Computed values

Task: estimate the HSE06 ΔSCF on r²SCAN+rVV10 geometries result for a Si atom (in C3H9Si; bonded to 3 C, and to O of the surface) of reacted SiMe3Cl (split into C3H9Si (on O) and Cl (on Al)) on pristine am-Al₂O₃ surface (coverage 0.90 per nm²) (remark: its lab check passed, but had no case like this; one small patch, and a learned potential made the glass; other products may be lower).
Answer: Si 2p3/2 BE (vs. E_vac of the adsorbate-free surface, one-point calibration to experiment) 106.68 eV

Q: What does PBEsol ΔSCF on r²SCAN+rVV10 geometries give for a surface Si atom (bonded to 3 N, and to N of the adsorbate; 0.2 Å below the adsorbate-free surface's top heavy atom; Si-N 1.72 to 1.77 Å, Si-adsorbate N 1.84 Å) beside intact adsorbed Sn(NMe2)4 on β-Si₃N₄ (0001) surface without adsorbates (coverage 0.67 per nm²) (remark: its lab check passed, but had no case like this; the surface is metastable, as it has a lower form)?
A: The Si 2p3/2 BE (vs. E_vac of the adsorbate-free surface, one-point calibration to experiment) is 107.42 eV and the binding energy offset of the silicon 2p3/2 photoemission peak from the substrate's own peak is 0.69 eV.

Q: What does r²SCAN ΔSCF on r²SCAN+rVV10 geometries give for a surface Si atom (bonded to H and 2 Si, and to Ge of the adsorbate; 1.5 Å below the adsorbate-free surface's top heavy atom) beside reacted GeCl4 (split into Cl3Ge (on Si) and Cl (on Si)) on (OH + H)/Si(100)-(2×1) (one pair per dimer, all OH on one side of the row) (coverage 0.85 per nm²) (remark: its lab check passed, but had no case like this; the surface is metastable, as it has a lower form; includes a rearrangement of the slab; other products may be lower)?
A: The Si 2p3/2 BE (vs. E_vac of the adsorbate-free surface, one-point calibration to experiment) is 104.24 eV, the binding energy offset of the silicon 2p3/2 photoemission peak from the substrate's own peak is 0.67 eV, the Si 2p3/2 initial-state shift vs. the substrate line is 0.44 eV and the Si 2p3/2 core-level shift from the substrate line (final-state part only) is 0.23 eV.

Q: What does HSE06 ΔSCF on r²SCAN+rVV10 geometries give for a Si atom (in C2H7O3Si; bonded to 3 O, and to O of the surface) of the adsorbed product of the step O-Si(OMe)3* + H2O → O-Si(OH)(OMe)2* + MeOH (earlier: Si(OMe)4 binds at O-H and loses OMe as MeOH) on amorphous SiO2 with 4.1 OH per nm² (coverage 0.69 per nm²) (remark: its lab check passed, but had no case like this; one small patch, and a learned potential made the glass; the surface is metastable, as it has a lower form; the product may have lower forms)?
A: The Si 2p3/2 BE (vs. E_vac of the adsorbate-free surface, one-point calibration to experiment) is 108.24 eV and the binding energy offset of the silicon 2p3/2 photoemission peak from the substrate's own peak is -0.68 eV.

Q: What does PBEsol ΔSCF on r²SCAN+rVV10 geometries give for a Si atom (bonded to 2 H and 2 I) of intact adsorbed SiH2I2 on clean (101̄0)-oriented GaN surface (coverage 1.01 per nm²) (remark: its lab check passed, but had no case like this; at best metastable, as a reacted form is lower; less sure, as electrons probably drifted into a level that the hole pulls down)?
A: The Si 2p3/2 BE (vs. E_vac of the adsorbate-free surface, one-point calibration to experiment) is 107.38 eV.

Task: estimate the RPBE ΔSCF on r²SCAN+rVV10 geometries result for a Si atom (bonded to 2 C and 2 Cl) of intact adsorbed SiMe2Cl2 on clean (0001) surface of ruthenium (coverage 0.99 per nm²) (remark: its lab check passed, but had no case like this; at best metastable, as a reacted form is lower).
Answer: BE(Si 2p3/2) relative to the Fermi edge with single-line experimental calibration 102.13 eV

Task: estimate the PBEsol ΔSCF on r²SCAN+rVV10 geometries result for a Si atom (in C3H9Si; bonded to 3 C, and to O of the surface) of the adsorbed product of the step O-H* + SiMe3(NMe2) → O-SiMe3* + HNMe2 on hydroxylated wurtzite ZnO(10-10), with 3.0 terminal OH, 3.0 bridging OH and 3.0 H2O per nm² (coverage 0.75 per nm²) (remark: its lab check passed, but had no case like this; the product may have lower forms).
Answer: Si 2p3/2 BE (vs. E_vac of the adsorbate-free surface, one-point calibration to experiment) 104.96 eV

Task: estimate the HSE06 ΔSCF on r²SCAN+rVV10 geometries result for a surface Si atom (bonded to 3 C, and to O of the adsorbate; 0.1 Å below the adsorbate-free surface's top heavy atom) beside intact adsorbed MeOH on bare 4H-SiC(112̄0) (coverage 0.93 per nm²) (remark: at best metastable, as a reacted form is lower).
Answer: Si 2p3/2 BE (vs. E_vac of the adsorbate-free surface, one-point calibration to experiment) 105.78 eV and binding energy offset of the silicon 2p3/2 photoemission peak from the substrate's own peak 0.22 eV

Q: What does r²SCAN ΔSCF on r²SCAN+rVV10 geometries give for a surface Si atom (bonded to 4 Ti and 3 Si, and to Sn of the adsorbate; level with the adsorbate-free surface's top heavy atom) beside intact adsorbed Sn(NMe2)4 on clean (001) face of TiSi₂ in the C54 structure (coverage 0.64 per nm²) (remark: its lab check passed, but had no case like this; the thin slab distorts; the surface is metastable, as it has a lower form; partly dissociated, with a bond stretched by over 18%; at best metastable, as a reacted form is lower)?
A: The BE(Si 2p3/2) relative to the Fermi edge with single-line experimental calibration is 99.11 eV, the binding energy offset of the silicon 2p3/2 photoemission peak from the substrate's own peak is 0.14 eV, the Si 2p3/2 initial-state shift vs. the substrate line is 0.33 eV and the Si 2p3/2 core-level shift from the substrate line (final-state part only) is -0.19 eV.

Q: What does r²SCAN ΔSCF on r²SCAN+rVV10 geometries give for a Si atom (bonded to 3 H, and to Ir of the surface) of intact adsorbed SiH3 on bare Ir(111) (coverage 0.98 per nm²) (remark: its lab check passed, but had no case like this; at best metastable, as a reacted form is lower)?
A: The BE(Si 2p3/2) relative to the Fermi edge with single-line experimental calibration is 98.79 eV.

Q: What does PBEsol ΔSCF on r²SCAN+rVV10 geometries give for a Si atom (bonded to 2 N and 2 C) of intact adsorbed SiMe2(NMe2)2 on amorphous HfO₂ bearing 6.7 fluorine atoms per square nanometer (coverage 0.84 per nm²) (remark: its lab check passed, but had no case like this; one small patch, and a learned potential made the glass; the surface is metastable, as it has a lower form)?
A: The Si 2p3/2 BE (vs. E_vac of the adsorbate-free surface, one-point calibration to experiment) is 107.39 eV.

Task: estimate the RPBE ΔSCF on r²SCAN+rVV10 geometries result for a surface Si atom (bonded to 3 Co and 3 Si, and to C of the adsorbate; level with the adsorbate-free surface's top heavy atom; one of 2 alike) beside reacted InMe3 (split into CH3In (on Co and Si), CH3 (on Co and Si) and CH3 (on Si)) on CoSi₂(111) (bare, Si-Co-Si termination) (coverage 0.91 per nm²) (remark: its lab check passed, but had no case like this; other products may be lower).
Answer: BE(Si 2p3/2) relative to the Fermi edge with single-line experimental calibration 99.18 eV and binding energy offset of the silicon 2p3/2 photoemission peak from the substrate's own peak -0.32 eV

Q: What does RPBE ΔSCF on r²SCAN+rVV10 geometries give for a surface Si atom (bonded to 4 Ni and Si, and to In of the adsorbate; level with the adsorbate-free surface's top heavy atom) beside intact adsorbed InCl3 on bare (010) surface of NiSi (space group Pnma, b < a and b < c) (coverage 0.89 per nm²) (remark: its lab check passed, but had no case like this; the thin slab distorts; the surface is metastable, as it has a lower form; partly dissociated, with a bond stretched by over 18%; at best metastable, as a reacted form is lower)?
A: The BE(Si 2p3/2) relative to the Fermi edge with single-line experimental calibration is 99.44 eV and the binding energy offset of the silicon 2p3/2 photoemission peak from the substrate's own peak is -0.23 eV.

Q: What does PBEsol ΔSCF on r²SCAN+rVV10 geometries give for a surface Si atom (bonded to H, Si and Ge, and to Cl of the adsorbate; 0.1 Å below the adsorbate-free surface's top heavy atom) beside reacted InCl3 (inserted into a surface Ge-Si bond) on H-terminated Si₀.₅Ge₀.₅(100)-(2×1) (one H per dimer atom) (coverage 0.82 per nm²) (remark: its lab check passed, but had no case like this; one random arrangement of the alloy; other products may be lower)?
A: The Si 2p3/2 BE (vs. E_vac of the adsorbate-free surface, one-point calibration to experiment) is 105.12 eV and the binding energy offset of the silicon 2p3/2 photoemission peak from the substrate's own peak is 1.04 eV.

Q: What does r²SCAN ΔSCF on r²SCAN+rVV10 geometries give for a Si atom (in SiH3; bonded to 3 H, and to O and Cu of the surface) of reacted SiH4 (split into SiH3 (on Cu and O) and H (on Cu)) on clean (111)-oriented Cu₂O surface (coverage 0.81 per nm²) (remark: its lab check passed, but had no case like this; another termination may be more stable; the surface is metastable, as it has a lower form; includes a rearrangement of the slab; other products may be lower)?
A: The Si 2p3/2 BE (vs. E_vac of the adsorbate-free surface, one-point calibration to experiment) is 106.36 eV.

Q: What does PBEsol ΔSCF on r²SCAN+rVV10 geometries give for a Si atom (bonded to 2 H and 2 N, and to 2 Cu of the surface) of intact adsorbed SiH2(NMe2)2 on clean (111) surface of copper (coverage 1.14 per nm²) (remark: its lab check passed, but had no case like this)?
A: The BE(Si 2p3/2) relative to the Fermi edge with single-line experimental calibration is 100.75 eV.

Task: estimate the RPBE ΔSCF on r²SCAN+rVV10 geometries result for a Si atom (bonded to 4 O, and to N of the surface) of intact adsorbed Si(OEt)4 on bare, distorted (100) surface of cubic TaN (coverage 0.65 per nm²) (remark: its lab check passed, but had no case like this; the thin slab distorts; the surface is metastable, as it has a lower form; the slab is probably too thin, so it may be 0.4 eV off; the hole is probably overscreened in this small cell).
Answer: BE(Si 2p3/2) relative to the Fermi edge with single-line experimental calibration 103.02 eV

Task: estimate the PBEsol ΔSCF on r²SCAN+rVV10 geometries result for a Si atom (in C2H6ClSi; bonded to 2 C and Cl, and to O of the surface) of reacted SiMe2Cl2 (split into C2H6ClSi (on O and Zr) and Cl (on Zr)) on clean monoclinic ZrO₂(1̄11) surface (coverage 0.75 per nm²) (remark: its lab check passed, but had no case like this; other products may be lower).
Answer: Si 2p3/2 BE (vs. E_vac of the adsorbate-free surface, one-point calibration to experiment) 106.89 eV

Task: estimate the PBEsol ΔSCF on r²SCAN+rVV10 geometries result for a Si atom (in C2H6ClSi; bonded to 2 C and Cl, and to C of the surface) of reacted SiMe3Cl (split into C2H6ClSi (on C) and CH3 (on C)) on clean diamond C(100)(2×1), symmetric-dimer reconstruction (coverage 0.99 per nm²) (remark: its lab check passed, but had no case like this; other products may be lower).
Answer: Si 2p3/2 BE (vs. E_vac of the adsorbate-free surface, one-point calibration to experiment) 106.64 eV

Q: What does RPBE ΔSCF on r²SCAN+rVV10 geometries give for a Si atom (in C3H9Si; bonded to 3 C, and to O of the surface) of reacted SiMe3Cl (split into C3H9Si (on O) and Cl (on Pt)) on 0.25 ML O(fcc)/Pt(111)-(2×2) (coverage 0.94 per nm²) (remark: its lab check passed, but had no case like this; other products may be lower)?
A: The BE(Si 2p3/2) relative to the Fermi edge with single-line experimental calibration is 100.06 eV.

Q: What does r²SCAN ΔSCF on r²SCAN+rVV10 geometries give for a Si atom (in C5H14NSi; bonded to N and 3 C) of reacted SiMe3(NMe2) (split into C5H14NSi (on Ti) and H (on Ti)) on bare Ti(0001) (coverage 0.84 per nm²) (remark: its lab check passed, but had no case like this; other products may be lower)?
A: The BE(Si 2p3/2) relative to the Fermi edge with single-line experimental calibration is 101.37 eV.

Task: estimate the HSE06 ΔSCF on r²SCAN+rVV10 geometries result for a Si atom (bonded to N and 3 C; one of 2 alike) of intact adsorbed SiMe3(NHSiMe3) on bare GaAs(110) (coverage 0.74 per nm²) (remark: its lab check passed, but had no case like this).
Answer: Si 2p3/2 BE (vs. E_vac of the adsorbate-free surface, one-point calibration to experiment) 106.19 eV

Q: What does RPBE ΔSCF on r²SCAN+rVV10 geometries give for a Si atom (in SiH; bonded to H, and to 3 Pd of the surface) of reacted SiH2I2 (split into SiH (on Pd), H (on Pd) and 2 × I (on Pd)) on bare Pd(111) (coverage 0.95 per nm²) (remark: its lab check passed, but had no case like this; other products may be lower)?
A: The BE(Si 2p3/2) relative to the Fermi edge with single-line experimental calibration is 99.49 eV.

Task: estimate the PBEsol ΔSCF on r²SCAN+rVV10 geometries result for a Si atom (bonded to 2 N and 2 C) of intact adsorbed SiMe2(NMe2)2 on bare β-Ga2O3(010) (coverage 0.73 per nm²) (remark: its lab check passed, but had no case like this; the surface is metastable, as it has a lower form; at best metastable, as a reacted form is lower).
Answer: Si 2p3/2 BE (vs. E_vac of the adsorbate-free surface, one-point calibration to experiment) 107.97 eV